tetragonal AuPd3 [I4/mmm, no. 139] / r2SCAN / bulk resistivity × MFP, basal plane 7.875 10⁻¹⁶ Ω m² / c-axis resistivity–mean free path product 8.200 10⁻¹⁶ Ω m²
tetragonal Pt3Cd [P4/mmm, no. 123] / r2SCAN / bulk resistivity × MFP, basal plane 5.916 10⁻¹⁶ Ω m² / c-axis resistivity–mean free path product 17.91 10⁻¹⁶ Ω m²
VWCN [P3m1] / r2SCAN / bulk resistivity × MFP, basal plane 39.61 10⁻¹⁶ Ω m² / c-axis resistivity–mean free path product 42.97 10⁻¹⁶ Ω m²
tetragonal MoRuSi [I4mm, no. 107] / r2SCAN+D3(BJ)-ATM / bulk resistivity × MFP, basal plane 8.543 10⁻¹⁶ Ω m² / c-axis resistivity–mean free path product 18.13 10⁻¹⁶ Ω m²
tetragonal TiTaWAg [P4mm, no. 99], lattice fixed to that of TiTaWRu / vdW-DF2 / bulk resistivity × MFP, basal plane 9.405 10⁻¹⁶ Ω m² / c-axis resistivity–mean free path product 7.916 10⁻¹⁶ Ω m²
tetragonal MgLa2Y [P4mm, no. 99] / r2SCAN / bulk resistivity × MFP, basal plane 15.32 10⁻¹⁶ Ω m² / c-axis resistivity–mean free path product 15.75 10⁻¹⁶ Ω m²
face-centered cubic silver, -1.5% (111) biaxial strain / SCAN+rVV10 / bulk resistivity × MFP, basal plane 8.385 10⁻¹⁶ Ω m² / c-axis resistivity–mean free path product 8.589 10⁻¹⁶ Ω m²
trigonal CuPd [P3m1, no. 156], lattice fixed to that of RhPd / PBEsol / bulk resistivity × MFP, basal plane 6.623 10⁻¹⁶ Ω m² / c-axis resistivity–mean free path product 14.41 10⁻¹⁶ Ω m²
tetragonal La3AuZn2 [P4/mmm, no. 123] / PBEsol / bulk resistivity × MFP, basal plane 12.01 10⁻¹⁶ Ω m² / c-axis resistivity–mean free path product 15.61 10⁻¹⁶ Ω m² / Hill-averaged Poisson ratio 0.318 / aggregate compressional wave velocity V_P 3.351 km s⁻¹ / S-wave velocity of the polycrystalline material 1.732 km s⁻¹ / θ_D from elastic constants 196.6 K
tetragonal NiAg3 [I4/mmm, no. 139] / r2SCAN / bulk resistivity × MFP, basal plane 11.10 10⁻¹⁶ Ω m² / c-axis resistivity–mean free path product 9.886 10⁻¹⁶ Ω m²
tetragonal VRu [P4/nmm, no. 129] / r2SCAN / bulk resistivity × MFP, basal plane 6.354 10⁻¹⁶ Ω m² / c-axis resistivity–mean free path product 13.60 10⁻¹⁶ Ω m²
tetragonal TaMo2 [P4/mmm, no. 123] / PBEsol / bulk resistivity × MFP, basal plane 7.508 10⁻¹⁶ Ω m² / c-axis resistivity–mean free path product 7.958 10⁻¹⁶ Ω m² / Hill-averaged Poisson ratio 0.317 / aggregate compressional wave velocity V_P 5.583 km s⁻¹ / S-wave velocity of the polycrystalline material 2.891 km s⁻¹ / θ_D from elastic constants 382.5 K
hexagonal Ni3CuSn2 [P6/mmm, no. 191] / PBEsol / bulk resistivity × MFP, basal plane 25.63 10⁻¹⁶ Ω m² / c-axis resistivity–mean free path product 8.405 10⁻¹⁶ Ω m² / Hill-averaged Poisson ratio 0.328 / aggregate compressional wave velocity V_P 4.891 km s⁻¹ / S-wave velocity of the polycrystalline material 2.476 km s⁻¹ / θ_D from elastic constants 330.3 K
hexagonal ScIn2 [P6/mmm, no. 191] / PBEsol / bulk resistivity × MFP, basal plane 21.21 10⁻¹⁶ Ω m² / c-axis resistivity–mean free path product 12.65 10⁻¹⁶ Ω m²
tetragonal Sn2CuIn [P4/mmm, no. 123] / PBEsol / bulk resistivity × MFP, basal plane 7.734 10⁻¹⁶ Ω m² / c-axis resistivity–mean free path product 7.793 10⁻¹⁶ Ω m² / Hill-averaged Poisson ratio 0.448
SrAuSi [P63/mmc] / PBEsol / bulk resistivity × MFP, basal plane 10.44 10⁻¹⁶ Ω m² / c-axis resistivity–mean free path product 65.41 10⁻¹⁶ Ω m² / Hill-averaged Poisson ratio 0.294 / aggregate compressional wave velocity V_P 3.956 km s⁻¹ / S-wave velocity of the polycrystalline material 2.137 km s⁻¹ / θ_D from elastic constants 246.3 K